DFT results

Zr2WO4(PO4)2 in Pbcn was studied in DFT (r2SCAN), where its Frohlich constant for electrons equals 7.37 and its mean energy of the longitudinal polar phonons equals 78 meV.
Within DFT (r2SCAN), ordered Mg0.5Zn0.5S in R3m, #160 is found to have a Frohlich constant for electrons of 0.707, an e⁻ polaron binding energy of 33 meV, an electron effective mass including polaronic renormalisation of 0.25 m_0, a Fröhlich α (holes) of 1.47, a hole polaron binding energy of 69 meV and a m* (hole polaron) of 1.2 m_0.
Within r2SCAN+rVV10 and r2SCAN, tritin tetroxide (Sn3O4) in P21/c, #14 is found to have a Frohlich constant for electrons of 1.07, an e⁻ polaron binding energy of 67 meV, an electron effective mass including polaronic renormalisation of 0.68 m_0 and a mean energy of the longitudinal polar phonons of 62 meV.
Within r2SCAN+rVV10 and r2SCAN, Mg(H2PO4)2·2H2O in P21/c, #14 is found to have a Frohlich constant for electrons of 2.18, an e⁻ polaron binding energy of 192 meV, an electron effective mass including polaronic renormalisation of 0.76 m_0, a Fröhlich α (holes) of 11.9 and a mean energy of the longitudinal polar phonons of 86 meV.
the calcium zinc fluoride Ca2ZnF6 in P21/c, #14 was studied in DFT (r2SCAN), where its Frohlich constant for electrons equals 4.03, its e⁻ polaron binding energy equals 222 meV, its electron effective mass including polaronic renormalisation equals 1.5 m_0, its Fröhlich α (holes) equals 26.5 and its mean energy of the longitudinal polar phonons equals 52 meV.
Within DFT (r2SCAN), strontium stannate (SrSnO3) in Imma, #74 is found to have a Frohlich constant for electrons of 1.73, an e⁻ polaron binding energy of 105 meV, an electron effective mass including polaronic renormalisation of 0.46 m_0 and a mean energy of the longitudinal polar phonons of 59 meV.
the gallium tin iridium sulfide GaSnIrS2 in Cm, #8 was studied in DFT (r2SCAN), where its Frohlich constant for electrons equals 0.323, its e⁻ polaron binding energy equals 9.9 meV, its electron effective mass including polaronic renormalisation equals 0.32 m_0, its Fröhlich α (holes) equals 0.391, its hole polaron binding energy equals 12 meV and its m* (hole polaron) equals 0.51 m_0.
Within DFT (r2SCAN), the lanthanum copper magnesium selenide LaCuMgSe3 in P21/m, #11 is found to have a Frohlich constant for electrons of 1.26, an e⁻ polaron binding energy of 35 meV, an electron effective mass including polaronic renormalisation of 0.66 m_0, a Fröhlich α (holes) of 2.15, a hole polaron binding energy of 60 meV and a m* (hole polaron) of 2.0 m_0.